## Ba2CaB2S6 (C2/m), (100)-oriented surface, 14.9 Å film
r2SCAN results
conduction band minimum below the vacuum level: 2.03 eV

## BaAgP (P6_3/mmc), (11-20)-oriented surface, 6.6 Å film
r²SCAN+SOC results
conduction band minimum below the vacuum level: 3.24 eV